DFT results

crystal; system; functional; remark; interlayer shear mode of rigid layers [cm-1]; interlayer breathing mode of rigid layers [cm-1]
bilayer ZrSe2 at 0° twist with the stacking sequence AbC AbC; stacking order: bottom → top, anions: uppercase; optB86b-vdW; not checked against measurements; 18.3; 33.9
parallel HfSe2 homobilayer with the stacking sequence AbC BcA; stacking order: bottom → top, anions: uppercase; rev-vdW-DF2; not checked against measurements; 8.6; 26.2
bilayer of WSSe (Se-W-S from the bottom) on WSSe (S-W-Se from the bottom) in AbA BaB stacking; stacking order: bottom → top, anions: uppercase; rev-vdW-DF2; not checked against measurements; 17.3; 28.3
bilayer of α-In2Se3-type In2S3 (fourfold side up) on α-In2Se3-type In2S3 (fourfold side down) in AbBcA CaBbC stacking; stacking order: bottom → top, anions: uppercase; optB86b-vdW; not checked against measurements; 14.6; 27.2
a bilayer of α-In2Se3 (fourfold side down) on α-In2Se3 (fourfold side up) in AcBbA CbBaC stacking; sites lettered from the bottom, anions in capitals; rev-vdW-DF2; not checked against measurements; 13.4; 20.6
a bilayer of MoSSe (Se-Mo-S from the bottom) on MoSSe (S-Mo-Se from the bottom) in AbA BaB stacking; sites lettered from the bottom, anions in capitals; optB86b-vdW; not checked against measurements; 20.3; 33.3
bilayer HfS2 at 0° twist with the stacking sequence AbC AbC; stacking order: bottom → top, anions: uppercase; optB86b-vdW; not checked against measurements; 16.8; 32.2